DFT results

Calculations on gallium replacing germanium (Ga_Ge) in MnP-type platinum monogermanide in Pnma (site fraction 1/16) with PBEsol yield a density of states within about 0.4 eV of the Fermi level of 0.262 states/eV per atom.

With PBE, we obtain for a (100)-oriented surface of Ni-Pt compound NiPt in C2/m (8.7 Å thin film) a surface energy of 1.66 J/m2.

As measured, MnS (α, Fm-3m) has an ordered moment of 5 μB (for Mn, 4.2 K). With PBE, we obtain for manganous sulfide (MnS) in I-4m2 a largest spin moment on one atom of 3.839 μB.

Calculations on a (11-20)-oriented surface of Pb4SnTe5 (lead tin telluride) in R-3m (6.8 Å thin film) with r²SCAN yield a surface energy of 0.47 J/m2.

With PBE, we obtain for the (001) surface of rock-salt ScBi in Fm-3m (12.0 Å film) a work function of 4.16 eV.

Calculations on Ga substituting for Si in Si4GeC3 in P-43m (12.5% Ga) with PBE yield a lattice constant a of 4.709 Å and a change in volume per atom of 1.513 %.

With PBE, we obtain for MgZnSe2 (magnesium zinc selenide) in R3m (remark: without LO-TO splitting) a highest zone-center phonon of 281 cm-1.

In experiments on bulk Ga2O3 (β, C2/m), the optical gap is 4.7 eV (single crystal, (100) face, UV transmission). Calculations on the β-gallium sesquioxide(100) surface (11.9 Å thin film) with PBEsol yield a calculated band gap of 2.20 eV.

When AlAs (F-43m) is measured, the electron affinity is 3.5 eV (300 K). With PBE, we obtain for the (110) surface of zinc-blende AlAs in F-43m (22.3 Å film) an electron affinity of 4.32 eV.

With r²SCAN+rVV10, we obtain for the (10-10) surface of MoRuP in P-62m (21.0 Å film) (remark: doubtful: it includes the strain energy of another functional's geometry) a surface energy of 2.96 J/m2.

Calculations on chromium replacing tin (Cr_Sn) in SnPtSe4 (tin platinum selenide) in P-3m1 (site fraction 1/4) with PET-OMat-S (machine-learned potential) (remark: doubtful: it includes the strain energy of another functional's geometry) yield a substitution energy of -0.50 eV.

With WC, we obtain for Mo substituting for Ta in Ba2YTaO6 in Fm-3m (1 in 4) (remark: doubtful) a net spin moment of the cell of 1 μB and a largest spin moment on one atom of 0.669 μB.

Calculations on a freestanding sheet of MoSeTe in Pm (1 layer thick) with rSCAN yield an electron affinity of 3.76 eV.

Calculations on a (11-20)-oriented surface of Ga2AlP3 (gallium aluminum phosphide) in P3m1 (7.8 Å thin film) with WC (remark: doubtful: it includes the strain energy of another functional's geometry) yield a surface energy of 0.93 J/m2.

Calculations on a (11-20)-oriented surface of AgAuIn2O4 (silver gold indium oxide) in P-6m2 (6.6 Å thin film) with PBE+D3 yield a work function of 4.65 eV.

Calculations on a (010)-oriented surface of HfTiSi2 (hafnium titanium silicide) in Pmc21 (5.1 Å thin film) with PBE yield a surface energy of 2.31 J/m2.

With SevenNet-0 (machine-learned potential), we obtain for fluorine replacing carbon (F_C) in Ti4CN3 in Pm-3m (site fraction 1/4) a substitution energy of -1.64 eV.

With LDA, we obtain for a (11-20)-oriented surface of Rb2PdC2 (rubidium palladium carbide) in P-3m1 (10.9 Å thin film) an ionization potential of 2.67 eV.

With PBE, we obtain for the rock-salt zirconium(III) nitride(110) surface (6.5 Å thin film) a surface energy of 2.63 J/m2.

Calculations on a neutral vacant tungsten site (Va_W) (site 1 of 2) in MoWS3Se in P3m1 (periodic cell with 36 atoms) with LDA yield a net spin moment of the cell of 0.001 μB and a largest spin moment on one atom of 0.000 μB.

With PBEsol, we obtain for Sr4Hf3ZrO12 (strontium hafnium zirconium oxide) in P4/m a volume of 13.5 Å³/atom.

Calculations on a neutral Ti-on-Zr antisite in CrTiZrN3 in P3m1 (24-atom cell) with PBE yield a density of states within about 0.4 eV of the Fermi level of 0.419 states/eV per atom, a spin polarisation near the Fermi level of -0.69 %, a net spin moment of the cell of 8.556 μB and a largest spin moment on one atom of 2.329 μB.

Calculations on the delta-tungsten mononitride(11-20) surface (7.1 Å thin film) with r²SCAN yield a mean distance to the nearest neighbour of 2.135 Å, a distance between the film's outermost nuclei of 5.586 Å and a shortest distance between two atoms of 2.100 Å.

With PBE, we obtain for P substituting for C (next to 3 Si and 1 Ta) in TaWSi2C4 in P3m1 (1 in 16) a substitution energy of -0.44 eV.

With PBE, we obtain for zinc-blende aluminum monophosphide in F-43m a volume of 20.9 Å³/atom.

With vdW-DF-cx, we obtain for a freestanding sheet of hafnium(IV) telluride (HfTe2) in P-3m1 (thickness of 3 layers) a work function of 4.89 eV.

Calculations on a neutral Cu interstitial in HfZr3O8 in Pmm2 (24-atom cell, from the pure elements) with PBE yield a formation energy of 5.29 eV.

Calculations on hafnium zirconate (HfZrO4) in P-4m2 with r²SCAN yield a calculated widest gap near the Fermi level of 4.819 eV and a calculated gap between filled and empty levels of 4.819 eV.

With LDA, we obtain for the WGeSi(100) surface in I4mm (9.9 Å thin film) a work function of 4.83 eV.

Calculations on a neutral Sb vacancy in pyrite-type PtSb2 in Pa-3 (24-atom cell, Sb-rich) with PET-MAD-S 1.6 (machine-learned potential) yield a formation energy of 2.55 eV.

With r²SCAN+rVV10, we obtain for a neutral Co vacancy in VCo2Al in Fm-3m (32-atom cell) a density of states within about 0.4 eV of the Fermi level of 0.432 states/eV per atom, a net spin moment of the cell of 12.99 μB and a largest spin moment on one atom of 1.220 μB.

With PBE, we obtain for In substituting for Sn in SnSi2 in I-4m2 (1 in 10) (remark: doubtful: it includes the strain energy of another functional's geometry) a substitution energy of 0.64 eV.